NbAl3 [I4/mmm], D022 structure, in shear on (010) along [100], other stresses relaxed
functional: DFT (r2SCAN)
strain normal to the shear plane at 1.4% shear strain: 0.0 %
strain normal to the shear plane at 3.5% shear strain: 0.2 %
strain normal to the shear plane at 7% shear strain: 0.6 %
strain normal to the shear plane at 10.5% shear strain: 1.4 %
strain normal to the shear plane at 14% shear strain: 2.5 %
strain normal to the shear plane at 17.5% shear strain: 3.9 %

scandium trialuminide [Pm-3m], L12 structure, in biaxial tension in (111), equal strains in the plane, free along its normal
functional: DFT (r2SCAN)
remark: past the first instability in r2SCAN
ε_⊥ at biaxial strain ε_∥ = 24%: -9.9 %
ε_⊥ at biaxial strain ε_∥ = 26%: -11.1 %

zinc telluride [F-43m], in shear on (111) along [11-2], other stresses relaxed
functional: DFT (r2SCAN)
strain normal to the shear plane at 1.4% shear strain: 0.0 %
strain normal to the shear plane at 3.5% shear strain: 0.0 %
strain normal to the shear plane at 7% shear strain: 0.0 %
strain normal to the shear plane at 10.5% shear strain: 0.1 %
strain normal to the shear plane at 14% shear strain: 0.0 %
strain normal to the shear plane at 17.5% shear strain: -0.1 %

CoAl [Pm-3m], under a constant hydrostatic tension of 2 GPa, in shear on (110) along [001], other stresses relaxed, stress and strain counted from the hydrostatic state
functional: DFT (r2SCAN)
remark: run without spin, though a magnetic state lies lower at the highest stress
strain normal to the shear plane at 1.4% shear strain: 0.0 %
strain normal to the shear plane at 3.5% shear strain: 0.2 %
strain normal to the shear plane at 7% shear strain: 0.7 %
strain normal to the shear plane at 10.5% shear strain: 1.4 %
strain normal to the shear plane at 14% shear strain: 2.4 %
strain normal to the shear plane at 17.5% shear strain: 3.6 %